Computed values

Compound; Symmetry; Case; Method; Remark; Result; experimental value
Li₄CdN₂; C2/m; under biaxial strain of +1.2% in the (0001) plane; DFT-r2SCAN; -; "onset of strong absorption (10 per μm) 2.252 eV; reflectance at 589 nm 28.12 %; refractive index at 589 nm 3.237; refractive index at 193 nm 1.420; extinction coefficient at 193 nm 1.107"; -
lanthanum yttriate (LaYO₃); Pm3̄m; -; RS-DDH; doubtful: the result may have an error that comes from the set-up or the analysis; "onset of strong absorption (10 per μm) 4.187 eV; reflectance at 589 nm 13.78 %; refractive index at 589 nm 2.181; extinction coefficient at 589 nm 0.000; refractive index at 193 nm 2.486; extinction coefficient at 193 nm 1.468"; -
alpha-PbO2-type tin(IV) oxide; -; -; TASK; -; "onset of strong absorption (10 per μm) 5.046 eV; reflectance at 589 nm 9.215 %; refractive index at 589 nm 1.872; extinction coefficient at 589 nm 0.000; refractive index at 193 nm 2.087; extinction coefficient at 193 nm 0.324"; SnO2 (P42/mnm): refractive index 2 (mean index)
SrN₆; P2₁/m; +1.5% [100] uniaxial strain; LAK; -; "onset of strong absorption (10 per μm) 4.821 eV; reflectance at 589 nm 11.43 %; refractive index at 589 nm 2.022; extinction coefficient at 589 nm 0.000; refractive index at 193 nm 1.370; extinction coefficient at 193 nm 2.693"; -
MgCdSe₂; Amm2; -; DFT-PBEsol; -; "onset of strong absorption (10 per μm) 2.797 eV; reflectance at 589 nm 21.78 %; refractive index at 589 nm 2.732; extinction coefficient at 589 nm 0.209; refractive index at 193 nm 2.353; extinction coefficient at 193 nm 1.978"; -
digallium tetrabromide (GaBr₂); C2/m; -; GW (G₀W₀@r2SCAN); -; "onset of strong absorption (10 per μm) 4.933 eV; reflectance at 589 nm 10.24 %; refractive index at 589 nm 1.941; extinction coefficient at 589 nm 0.000; refractive index at 193 nm 2.145; extinction coefficient at 193 nm 0.526"; -
SrBF₅; Pmn2₁; -; DFT-HSE06; -; "onset of strong absorption (10 per μm) 10.77 eV; reflectance at 589 nm 2.916 %; refractive index at 589 nm 1.412; extinction coefficient at 589 nm 0.000; refractive index at 193 nm 1.464; extinction coefficient at 193 nm 0.000"; -
Mg₂HgZnS₄; Cm; -; DFT (LDA); -; "onset of strong absorption (10 per μm) 2.743 eV; reflectance at 589 nm 22.14 %; refractive index at 589 nm 2.743; extinction coefficient at 589 nm 0.284; refractive index at 193 nm 2.206; extinction coefficient at 193 nm 1.716"; -
Na₂LiSbSe₄; I4̄; -; DFT-r2SCAN; -; "onset of strong absorption (10 per μm) 2.386 eV; reflectance at 589 nm 23.44 %; refractive index at 589 nm 2.876; extinction coefficient at 589 nm 0.042; refractive index at 193 nm 1.693; extinction coefficient at 193 nm 0.999"; -
Pb₃GeSe₄; I4/mmm; lattice parameters set to Pb₃SnSe₄ values; GW (G₀W₀@r2SCAN); -; "onset of strong absorption (10 per μm) 1.675 eV; reflectance at 589 nm 50.54 %; refractive index at 589 nm 5.553; extinction coefficient at 589 nm 1.404; refractive index at 193 nm 0.715; extinction coefficient at 193 nm 1.582"; -
MgGeAs2; I-42d; -; DFT-r2SCAN; -; "onset of strong absorption (10 per μm) 1.964 eV; reflectance at 589 nm 41.40 %; refractive index at 589 nm 4.345; extinction coefficient at 589 nm 1.043; refractive index at 193 nm 1.494; extinction coefficient at 193 nm 2.345"; -
BaCa₃O₁₂; C2; -; DFT-r2SCAN; -; "onset of strong absorption (10 per μm) 5.146 eV; reflectance at 589 nm 8.579 %; refractive index at 589 nm 1.828; extinction coefficient at 589 nm 0.000; refractive index at 193 nm 1.819; extinction coefficient at 193 nm 0.236"; -
Na₂HCl; P4/mmm; -; r2SCANh; -; "onset of strong absorption (10 per μm) 5.422 eV; reflectance at 589 nm 5.690 %; refractive index at 589 nm 1.627; extinction coefficient at 589 nm 0.000; refractive index at 193 nm 2.003; extinction coefficient at 193 nm 0.891"; -
B5AlN4As2; R3; -; DFT-r2SCAN; -; "onset of strong absorption (10 per μm) 3.384 eV; reflectance at 589 nm 22.80 %; refractive index at 589 nm 2.828; extinction coefficient at 589 nm 0.000; refractive index at 193 nm 2.701; extinction coefficient at 193 nm 1.385"; -
Li₂Ge₂Se₃; C2/m; -; DFT-HSE06; -; "onset of strong absorption (10 per μm) 2.108 eV; reflectance at 589 nm 36.43 %; refractive index at 589 nm 3.988; extinction coefficient at 589 nm 0.462; refractive index at 193 nm 1.789; extinction coefficient at 193 nm 1.783"; -
Sc₄P₂SbAsO₁₆; Immm; -; MS1; -; "onset of strong absorption (10 per μm) 5.157 eV; reflectance at 589 nm 12.68 %; refractive index at 589 nm 2.106; extinction coefficient at 589 nm 0.004; refractive index at 193 nm 2.362; extinction coefficient at 193 nm 0.755"; -
BeCu₂GeS₄; Fmm2; -; DFT-HSE06; -; "onset of strong absorption (10 per μm) 3.311 eV; reflectance at 589 nm 20.50 %; refractive index at 589 nm 2.652; extinction coefficient at 589 nm 0.081; refractive index at 193 nm 2.785; extinction coefficient at 193 nm 1.397"; -
ScGa₂YN₄; Pmm2; -; DFT-r2SCAN; -; "onset of strong absorption (10 per μm) 3.406 eV; reflectance at 589 nm 20.95 %; refractive index at 589 nm 2.688; extinction coefficient at 589 nm 0.000; refractive index at 193 nm 2.057; extinction coefficient at 193 nm 1.641"; -
Cs₂NaSbF₆; Fm3̄m; -; DFT-r2SCAN; -; "onset of strong absorption (10 per μm) 4.810 eV; reflectance at 589 nm 6.428 %; refractive index at 589 nm 1.679; extinction coefficient at 589 nm 0.000; refractive index at 193 nm 1.472; extinction coefficient at 193 nm 0.000"; -
WZ gallium monoarsenide; -; [0001], [11̄00] shear strain component = +5.4%; TPSSh; -; "onset of strong absorption (10 per μm) 2.558 eV; reflectance at 589 nm 33.23 %; refractive index at 589 nm 3.710; extinction coefficient at 589 nm 0.206; refractive index at 193 nm 1.562; extinction coefficient at 193 nm 2.937"; unstrained GaAs (F-43m): refractive index 3.5 (approximate)
CsMg₃ZnPAs₂; Pmm2; under biaxial strain of -1.5% in the (010) plane; GW (G₀W₀@r2SCAN); -; "onset of strong absorption (10 per μm) 3.181 eV; reflectance at 589 nm 24.48 %; refractive index at 589 nm 2.957; extinction coefficient at 589 nm 0.049; refractive index at 193 nm 1.469; extinction coefficient at 193 nm 2.347"; -
InGa2AlSb4; Fmm2; -; DFT-PBEsol; -; "onset of strong absorption (10 per μm) 1.351 eV; reflectance at 589 nm 43.80 %; refractive index at 589 nm 4.123; extinction coefficient at 589 nm 1.761; refractive index at 193 nm 0.729; extinction coefficient at 193 nm 2.129"; -
SrCuSF; P4/nmm; -2.4% uniaxial strain along [001]; DFT-r2SCAN; -; "onset of strong absorption (10 per μm) 3.183 eV; reflectance at 589 nm 18.53 %; refractive index at 589 nm 2.512; extinction coefficient at 589 nm 0.015; refractive index at 193 nm 1.985; extinction coefficient at 193 nm 0.834"; -
KNbO3; Pm-3m; +3% uniaxial strain along [001]; AK13; -; "onset of strong absorption (10 per μm) 2.658 eV; reflectance at 589 nm 20.90 %; refractive index at 589 nm 2.684; extinction coefficient at 589 nm 0.000; refractive index at 193 nm 1.606; extinction coefficient at 193 nm 0.760"; unstrained KNbO3 (Amm2): refractive index 2.33 (at 633 nm)